{"compound": "monoclinic HfO2", "space_group": "P21/c", "system": "Cd on Hf's site, net spin 2 μB at charge +2 and 1 μB at charge +1", "method": "HISS", "remark": "the same atoms are lower as another defect; such values missed their lab check", "vertical PL energy, conduction band electron captured by the defect at q = +2 [eV]": 4.39}
{"compound": "α-quartz SiO2", "space_group": "P3221", "system": "N on O's site, net spin 2 μB at charge +1 and 1 μB at charge 0", "method": "r²SCAN", "remark": "such energies were too low in their lab check", "vertical PL energy, conduction band electron captured by the defect at q = +1 [eV]": 4.66, "vertical valence-band-to-defect transition energy, initial charge +1 [eV]": 1.94}
{"compound": "β-Si3N4", "space_group": "P63/m", "system": "Ge-for-N substitution, on the N site with 3 Si neighbours at a mean 1.74 Å, net spin 1 μB at charge 0 and 0 μB at charge -1, in a metastable form at charge 0", "method": "r²SCAN", "remark": "one charge is never the lowest (negative U); it has rearranged away from the named sites; such energies were too low in their lab check", "vertical PL energy, conduction band electron captured by the defect at q = 0 [eV]": 1.81, "optical ionization energy (vertical) for electron detrapping from charge -1 [eV]": 4.11, "Eem for hole capture at q = -1 (vertical, if radiative) [eV]": 0.88, "vertical valence-band-to-defect transition energy, initial charge 0 [eV]": 3.18}
{"compound": "diamond cubic Si", "space_group": "Fd-3m", "system": "interstitial Cd, net spin 1 μB at charge +1 and 0 μB at charge 0, in a metastable form at charge +1", "method": "DD-r2SCAN", "remark": "one charge is never the lowest (negative U); such values missed their lab check", "vertical PL energy, conduction band electron captured by the defect at q = +1 [eV]": 0.50, "vertical valence-band-to-defect transition energy, initial charge +1 [eV]": 0.65}
{"compound": "wurtzite GaN", "space_group": "P63mc", "system": "B on Ga's site, net spin 1 μB at charge +1 and 0 μB at charge 0", "method": "DD-r2SCAN", "remark": "such values missed their lab check", "vertical PL energy, conduction band electron captured by the defect at q = +1 [eV]": 1.92, "vertical valence-band-to-defect transition energy, initial charge +1 [eV]": 1.77}
{"compound": "AlN", "system": "Si-for-N substitution, net spin 2 μB at charge +3 and 3 μB at charge +2", "method": "r²SCAN", "remark": "one charge is never the lowest (negative U); the spin is unsure; a lower electronic state was found; such energies were too low in their lab check", "vertical PL energy, conduction band electron captured by the defect at q = +3 [eV]": 1.87, "vertical valence-band-to-defect transition energy, initial charge +3 [eV]": 3.04}
{"compound": "bixbyite In2O3", "system": "Li-for-In substitution, on the In site with 6 O neighbours at a mean 2.19 Å, net spin 1 μB at charge +1 and 0 μB at charge 0", "method": "DD-r2SCAN", "remark": "the same atoms are lower as another defect; the host also self-traps holes; such values missed their lab check", "Eem for hole capture at q = 0 (vertical, if radiative) [eV]": 0.35, "vertical valence-band-to-defect transition energy, initial charge +1 [eV]": 2.39}
{"compound": "zinc-blende SiGe", "system": "Zn interstitial, an ordered alloy, net spin 0 μB at charge +2 and 1 μB at charge +1", "method": "HISS", "remark": "such values missed their lab check", "vertical PL energy, conduction band electron captured by the defect at q = +2 [eV]": 1.00, "optical ionization energy (vertical) for electron detrapping from charge +1 [eV]": 1.03, "Eem for hole capture at q = +1 (vertical, if radiative) [eV]": 0.32, "vertical valence-band-to-defect transition energy, initial charge +2 [eV]": 0.35}
{"compound": "4H-SiC", "system": "Re-for-Si substitution, on the quasi-cubic site of Si, net spin 1 μB at charge +2 and 2 μB at charge +1", "method": "r²SCAN", "remark": "one charge would lose its carrier to a band; such energies were too low in their lab check", "vertical PL energy, conduction band electron captured by the defect at q = +2 [eV]": 2.35, "vertical valence-band-to-defect transition energy, initial charge +2 [eV]": 0.25}
{"compound": "Ge", "system": "Ag on a lattice site, net spin 1 μB at charge 0 and 2 μB at charge -1", "method": "DD-r2SCAN", "remark": "the spin is unsure; such values missed their lab check", "vertical PL energy, conduction band electron captured by the defect at q = 0 [eV]": 0.41, "optical ionization energy (vertical) for electron detrapping from charge -1 [eV]": 0.51, "Eem for hole capture at q = -1 (vertical, if radiative) [eV]": 0.20, "vertical valence-band-to-defect transition energy, initial charge 0 [eV]": 0.29}
{"compound": "alpha-Al2O3", "space_group": "R-3c", "system": "Ir-for-Al substitution, net spin 2 μB at charge +2 and 1 μB at charge +1", "method": "HSE", "remark": "such energies were too low in their lab check", "vertical PL energy, conduction band electron captured by the defect at q = +2 [eV]": 5.99, "optical ionization energy (vertical) for electron detrapping from charge +1 [eV]": 7.98, "Eem for hole capture at q = +1 (vertical, if radiative) [eV]": 0.14, "vertical valence-band-to-defect transition energy, initial charge +2 [eV]": 2.12}
{"compound": "monoclinic InGaZnO4", "space_group": "P2/m", "system": "pair made of a Sn-for-In substitution and a vacancy on the O sublattice, with its cations ordered, on the In site with 6 O neighbours at a mean 2.19 Å and the O site with 3 In + 1 Zn neighbours at a mean 2.12 Å, net spin 1 μB at charge +2 and 0 μB at charge +1", "method": "HISS", "remark": "one charge is never the lowest (negative U); the pair isn't bound at some charges; such values missed their lab check", "vertical PL energy, conduction band electron captured by the defect at q = +2 [eV]": 0.37, "optical ionization energy (vertical) for electron detrapping from charge +1 [eV]": 2.66, "Eem for hole capture at q = +1 (vertical, if radiative) [eV]": 1.39, "vertical valence-band-to-defect transition energy, initial charge +2 [eV]": 3.67}